DFT results

DFT-r2SCAN gives La2Pt4Ga3P (P-4m2) an average Bader charge of La of 1.67 e, an average Bader charge of Pt of -1.11 e, an average Bader charge of Ga of 0.47 e and an average Bader charge of P of -0.28 e.

DFT-r2SCAN gives CsBrO₃ (R3m) an average Bader charge of Cs of 0.90 e, an average Bader charge of Br of 2.09 e and an average Bader charge of O of -1.00 e.

DFT-r2SCAN gives NdCoGe2 (Cmcm) an average Bader charge of Nd of 1.54 e, an average Bader charge of Co of -0.44 e and an average Bader charge of Ge of -0.55 e.

DFT-r2SCAN predicts that Na3PdAs3 (C2/m) has an average Bader charge of Na of 0.82 e, an average Bader charge of Pd of -0.37 e and an average Bader charge of As of -0.70 e.

DFT-r2SCAN gives Mg₄Zn₃ (R3̄) an average Bader charge of Mg of 1.47 e and an average Bader charge of Zn of -1.96 e.

DFT-r2SCAN gives Ag₄BiF₈ (R3̄m) an average Bader charge of Ag of 0.90 e, an average Bader charge of Bi of 2.23 e and an average Bader charge of F of -0.73 e.

DFT-r2SCAN predicts that Fe4Ni2GeSi (P-4m2) has an average Bader charge of Fe of 0.20 e, an average Bader charge of Ni of -0.31 e, an average Bader charge of Ge of -0.18 e and an average Bader charge of Si of 0.01 e.

DFT-r2SCAN gives ZnV₂O₆ (P3̄1m) an average Bader charge of Zn of 1.48 e, an average Bader charge of V of 2.36 e and an average Bader charge of O of -1.03 e.

DFT-r2SCAN predicts that Hf2Mo2C3 (C2/m) has an average Bader charge of Hf of 1.89 e, an average Bader charge of Mo of 0.85 e and an average Bader charge of C of -1.82 e.

DFT-r2SCAN gives Ti₂CrNi (P4/mmm) an average Bader charge of Ti of 1.13 e, an average Bader charge of Cr of -0.90 e and an average Bader charge of Ni of -1.35 e.

r²SCAN+rVV10 gives C₇H₇BO₃ (Cc) an average Bader charge of C of 0.02 e, an average Bader charge of H of 0.24 e, an average Bader charge of B of 2.30 e and an average Bader charge of O of -1.37 e.

r²SCAN+rVV10 gives TlBa₃Br₇ (Cmcm) an average Bader charge of Tl of 0.70 e, an average Bader charge of Ba of 1.58 e and an average Bader charge of Br of -0.78 e.

r²SCAN+U predicts that Rb3VF6 (C2/m) has an average Bader charge of Rb of 0.91 e, an average Bader charge of V of 2.11 e and an average Bader charge of F of -0.81 e.

DFT-r2SCAN gives Pd₁₂CuAl₃ (P4/mmm) an average Bader charge of Pd of -0.47 e, an average Bader charge of Cu of 0.31 e and an average Bader charge of Al of 1.78 e.

r²SCAN+rVV10 predicts that La₄ZnSe₃ (I4/mmm) has an average Bader charge of La of 1.48 e, an average Bader charge of Zn of -1.49 e and an average Bader charge of Se of -1.48 e.

DFT-r2SCAN predicts that YRh₄Ga₂Al (R3̄m) has an average Bader charge of Y of 1.63 e, an average Bader charge of Rh of -1.11 e, an average Bader charge of Ga of 0.40 e and an average Bader charge of Al of 2.03 e.

DFT-r2SCAN gives MgTiB4 (P6/mmm) an average Bader charge of Mg of 1.68 e, an average Bader charge of Ti of 1.58 e and an average Bader charge of B of -0.81 e.

DFT-r2SCAN gives Zr4Ta3 (I4/mmm) an average Bader charge of Zr of 0.54 e and an average Bader charge of Ta of -0.72 e.

DFT-r2SCAN predicts that AgIn6Sn (P-1) has an average Bader charge of Ag of -0.47 e, an average Bader charge of In of 0.13 e and an average Bader charge of Sn of -0.28 e.

r²SCAN+rVV10 predicts that Pt₂Bi₃Sb (P2₁) has an average Bader charge of Pt of -0.85 e, an average Bader charge of Bi of 0.44 e and an average Bader charge of Sb of 0.40 e.

r²SCAN+rVV10 predicts that CrAsS₃ (Pnma) has an average Bader charge of Cr of 1.39 e, an average Bader charge of As of 0.90 e and an average Bader charge of S of -0.77 e.

r²SCAN+U+rVV10 predicts that K₂PbVCl₆ (P1̄) has an average Bader charge of K of 0.88 e, an average Bader charge of Pb of 1.34 e, an average Bader charge of V of 1.46 e and an average Bader charge of Cl of -0.76 e.

r²SCAN+rVV10 gives C12H16N3O2 (C2/c) an average Bader charge of C of 0.21 e, an average Bader charge of H of 0.05 e, an average Bader charge of O of -0.55 e and an average Bader charge of N of -0.76 e.

DFT-r2SCAN predicts that VRh₅Ir₆ (Immm) has an average Bader charge of V of 1.37 e, an average Bader charge of Rh of 0.04 e and an average Bader charge of Ir of -0.26 e.

r²SCAN+rVV10 gives NpHf2Se6 (C2/m) an average Bader charge of Np of 1.87 e, an average Bader charge of Hf of 2.10 e and an average Bader charge of Se of -1.01 e.

DFT-r2SCAN gives RbAl(SO4)2 (C2/m) an average Bader charge of Rb of 0.92 e, an average Bader charge of Al of 2.63 e, an average Bader charge of S of 4.14 e and an average Bader charge of O of -1.48 e.

DFT-r2SCAN gives Pb₂Zn₃(PO₄)₂(TeO₃)₂ (P2₁/c) an average Bader charge of Pb of 1.52 e, an average Bader charge of Zn of 1.40 e, an average Bader charge of P of 3.86 e, an average Bader charge of Te of 2.38 e and an average Bader charge of O of -1.41 e.

r²SCAN+rVV10 gives C₁₁H₁₁N₃O (P1̄) an average Bader charge of C of 0.23 e, an average Bader charge of H of 0.16 e, an average Bader charge of O of -1.26 e and an average Bader charge of N of -1.00 e.

DFT-r2SCAN predicts that Ba₂PdGe₂ (C2/m) has an average Bader charge of Ba of 1.21 e, an average Bader charge of Pd of -0.80 e and an average Bader charge of Ge of -0.81 e.

DFT-r2SCAN predicts that Sc₃RhIn₂ (Cmmm) has an average Bader charge of Sc of 1.45 e, an average Bader charge of Rh of -2.07 e and an average Bader charge of In of -1.14 e.

DFT-r2SCAN predicts that V₇Mo (R3̄m) has an average Bader charge of V of 0.14 e and an average Bader charge of Mo of -1.00 e.

DFT-r2SCAN gives Nb₃Fe₂ (P4/mmm) an average Bader charge of Nb of 0.50 e and an average Bader charge of Fe of -0.74 e.